Simulation summary

DFT-PBEsol predicts that tetragonal BaAgTeF [P4/nmm] has an elastic constant C33 of 51.01 GPa, an elastic constant C44 of 16.83 GPa, a Poisson's ratio (Hill average) of 0.336, a longitudinal speed of sound in a polycrystal of 3.268 km/s, a transverse speed of sound in a polycrystal of 1.624 km/s and an elastic Debye temperature of 188.6 K.
TASK predicts that rhombohedral Zr2Ti5C3N4 [R3m] (+1.2% biaxial strain in the (0001) plane) has a density of states within about 0.4 eV of the Fermi level of 0.297 states/eV per atom.
PET-MAD-S 1.6 (machine-learned potential) gives monoclinic CaMgHg2Zn3S7 [Cm] (at 0.5 GPa) a volume of 23.0 Å³/atom.
PET-OMat-S (machine-learned potential) predicts that In7P2As3Sb2 [Cm] has a lowest optical phonon at the zone centre (negative if imaginary) of 32.35 cm⁻¹.
DFT-PBEsol predicts that CoLa2MnO6 [R-3] has a density of 7.172 g/cm³, a mean distance to the nearest neighbour of 2.015 Å, a lattice constant a of 5.466 Å, a lattice constant c of 13.09 Å and a mean distance from the Co site to its 6 nearest neighbours of 1.983 Å.
optB88-vdW predicts that tetragonal SrPtGa6 intermetallic [P4/mmm] has a volume of 20.5 Å³/atom.
vdW-DF2 gives cubic Cs2MnI6 (cesium manganese iodide) [Fm-3m] a net magnetic moment of 0.35 μB/atom.
r²SCAN+rVV10 predicts that monoclinic NiSbSe4 [C2/m] (at 0.5 GPa) has a volume of 22.1 Å³/atom.